Simulation summary

orthorhombic Al4FeY (Pmma, No. 51) by r2SCAN (remark: With all its spins parallel, the crystal lies 33 meV per spin above this order in r2SCAN, which is far less than in the model. So its spins don't follow the model, and none of these values can be relied on) → average spin moment ms per Fe site including the moments it induces 0.86 μB
triclinic VHg2CsBr8 (P-1, No. 2) by r²SCAN+rVV10 → average spin moment ms per V site including the moments it induces 2 μB
tetragonal BaCu4TiO17P4 (P4212, No. 90) by r²SCAN+U → average spin moment ms per Cu site including the moments it induces 1 μB
monoclinic FeAs3O9 (Cc, No. 9) by r²SCAN+U → average spin moment ms per Fe site including the moments it induces 5 μB
orthorhombic CuPbTe2O7 (Pbcm, No. 57) by r²SCAN+U → average spin moment ms per Cu site including the moments it induces 1 μB
BaMoO3 (C2221) by r2SCAN → average spin moment ms per Mo site including the moments it induces 1.28 μB
monoclinic SnAg2F7 (C2/c, No. 15) by r2SCAN → average spin moment ms per Ag site including the moments it induces 0.50 μB
monoclinic Co2Ca5N6 (C2/c, No. 15) by r2SCAN → average spin moment ms per Co site including the moments it induces 3.72 μB